First-principles data

DFT-r2SCAN gives zirconium-site rhenium in monoclinic ZrO$_2$ (P2$_1$/c) (total spin moment of 1 μB in the -2 charge state and 0 μB in the -3 charge state) (remark: one charge is never the lowest (negative U); the spin is unsure; a lower electronic state was found; such energies were too low in their lab check) an E$_{abs}$ for electron photoemission to the conduction band from q = -3 (vertical) of 1.06 eV.
DFT-r2SCAN predicts that Sb on Si's site in beta-Si3N4 (P63/m) (net spin 0 μB at charge -1 and 1 μB at charge -2) (remark: it has rearranged away from the named sites; such energies were too low in their lab check) has an E$_{abs}$ for electron photoemission to the conduction band from q = -2 (vertical) of 1.67 eV and a vertical emission energy for radiative capture of a hole by the defect in charge state -2 of 3.32 eV.
DFT-HSE06 gives an indium vacancy defect in c-In$_2$O$_3$ (In site type: 6 × O at mean 2.19 Å, spin polarization 1 μB at q = 0 and 0 μB at q = -1) (remark: one charge is never the lowest (negative U); a lower electronic state was found; such energies were too low in their lab check) an E$_{abs}$ for electron photoemission to the conduction band from q = -1 (vertical) of 1.88 eV.
DFT-HSE06 gives silicon-site platinum in quartz (SiO$_2$) (P3$_2$21) (total spin moment of 1 μB in the -3 charge state and 0 μB in the -4 charge state) (remark: one charge is never the lowest (negative U); an unsure charge correction; such energies were too low in their lab check) an E$_{abs}$ for electron photoemission to the conduction band from q = -4 (vertical) of 2.07 eV and a vertical emission energy for radiative capture of a hole by the defect in charge state -4 of 5.75 eV.
DD-r²SCAN predicts that hafnium-site yttrium in monoclinic HfO$_2$ (total spin moment of 1 μB in the 0 charge state and 0 μB in the -1 charge state) (remark: the same atoms are lower as another defect; the host also self-traps holes; such values missed their lab check) has an optical ionization energy (vertical) for hole detrapping from charge 0 of 2.35 eV.
DD-r²SCAN predicts that gallium-site technetium in InGaZnO$_4$ (indium gallium zinc oxide) (P2/m) (ordered-cation model, N↑ − N↓ equivalent to 3 μB at q = +1 and 4 μB at q = 0) (remark: such values missed their lab check) has an E$_{abs}$ for electron photoemission to the conduction band from q = 0 (vertical) of 2.43 eV and a vertical emission energy for radiative capture of a hole by the defect in charge state 0 of 1.66 eV.
HISS predicts that a complex of a hydrogen interstitial defect and a nitrogen vacancy defect in wurtzite GaN (P6$_3$mc) (total spin moment of 0 μB in the +2 charge state and 1 μB in the +1 charge state) (remark: one charge is never the lowest (negative U); such values missed their lab check) has an E$_{abs}$ for electron photoemission to the conduction band from q = +1 (vertical) of 2.42 eV and a vertical emission energy for radiative capture of a hole by the defect in charge state +1 of 1.64 eV.
HISS gives aluminum-site phosphorus in alpha-Al$_2$O$_3$ (R$\bar{3}$c) (total spin moment of 1 μB in the -3 charge state and 0 μB in the -4 charge state) (remark: one charge is never the lowest (negative U); an unsure charge correction; such values missed their lab check) an E$_{abs}$ for electron photoemission to the conduction band from q = -4 (vertical) of 3.58 eV and a vertical emission energy for radiative capture of a hole by the defect in charge state -4 of 5.87 eV.
DFT-r2SCAN predicts that carbon-site sulfur in 4H-SiC (P6$_3$mc) (h configuration on the C sublattice, M(q = +1) = 1 μ_B, M(q = 0) = 0 μ_B) (remark: such energies were too low in their lab check) has an E$_{abs}$ for electron photoemission to the conduction band from q = 0 (vertical) of 0.76 eV and a vertical emission energy for radiative capture of a hole by the defect in charge state 0 of 1.85 eV.
DFT-HSE06 gives a nitrogen interstitial defect in monoclinic Ga$_2$O$_3$ (total spin moment of 1 μB in the +4 charge state and 0 μB in the +3 charge state) (remark: the same atoms are lower as another defect; the host also self-traps holes; such energies were too low in their lab check) an optical ionization energy (vertical) for hole detrapping from charge +4 of 2.48 eV.
DFT-r2SCAN predicts that an oxygen vacancy defect in ordered Hf$_{0.5}$Zr$_{0.5}$O$_2$ (Pc) (2Hf+2Zr-coordinated O site (mean 2.19 Å), net spin polarization 1 μB in the -1 charge state and 0 μB in the -2 charge state) (remark: one charge would lose its carrier to a band; such energies were too low in their lab check) has an E$_{abs}$ for electron photoemission to the conduction band from q = -2 (vertical) of 0.67 eV.